| Formula | System | Functional | Remark | Energy of molecular adsorption, with negative values meaning bound [eV] |
|---|---|---|---|---|
| bare Ru(0001) | (1-ethyl-1,4-cyclohexadiene)(ethylbenzene)ruthenium adsorbed on a full inhibitor layer of 3-hexyne (bound by hexyne → C6H9* + ½ H2; 3.2 per nm²), less one molecule per cell,, 1.57 nm² cell | optB88-vdW//r2SCAN+rVV10 | not checked against measurements | -0.86 |
| methylated amorphous SiO2 with 2.8 Si-CH3/nm² and 1.4 OH/nm² (model of SiOCH) | WCl5 adsorbed, 1.45 nm² cell | rev-vdW-DF2//r2SCAN+rVV10 | not checked against measurements; one patch of a glass that a learned potential made; the slab may have a lower form | -0.75 |
| β-Si3N4(0001) surface terminated with 6.0 OH nm⁻² and 6.0 NH nm⁻² | tetraisopropoxohafnium adsorbed, 1.50 nm² cell | ωB97M-V//r2SCAN+rVV10 | not checked against measurements; the slab has a lower form | -1.81 |
| bare W(110) | (cyclopentadienyl)trimethoxohafnium adsorbed on a full inhibitor layer of aniline (bound by aniline → C6H6N* + ½ H2; 2.0 per nm²), 1.48 nm² cell | rev-vdW-DF2//r2SCAN+rVV10 | not checked against measurements | -0.92 |